Formula; Symmetry; Case; Method; Calculated E_g^dir [eV]
ordered PbS0.2Se0.6Te0.2; #107; uniaxial strain ∥ [001]: -1.5%; revTPSS; 0.412
YLiTe2; #123; -; HSE06; 0.455
ZnSnF6 (zinc hexafluorostannate); #148; (0001)-plane biaxial strain: +3%; HSE06; 6.319
MgZn2S3; P3m1; at 1 GPa; PBEsol+D3; 2.401